DFT results

Formula	Space group	Functional	Result
hexagonal ErNiIn	P-62m	DFT (r2SCAN)	resistivity times mean free path along worst axis 21.2 ×10⁻¹⁶ Ω m²
Ti3NbIr2	Cmmm	DFT (r2SCAN)	volume 15.4 Å³/atom